Within r²SCAN, a (11-20) slab of Al2InB2As5 (R3m) (5.7 Å film) is found to have a nearest-neighbor distance averaged over all atoms of 2.190 Å, a distance between the top and bottom atomic planes of the slab of 5.005 Å and a separation of the closest pair of atoms of 1.774 Å.
VSeSN3Cl2 (P-1) was studied in HSE06+D3, where its computed band gap Eg equals 1.86 eV.
Within GGA-PBEsol, a thin (001)-oriented layer of lithium ytterbium oxide (LiYbO2) (about 7 Å thick, with Fe for the outermost Yb) (remark: doubtful) is found to have a computed band gap Eg of 0.00 eV.
Within HSE06+D3(BJ), As substituting for Se (next to 3 Hf) in Hf2ZrS4Se2 (P3m1) (1 in 8) is found to have a substitution energy E_sub of 2.63 eV.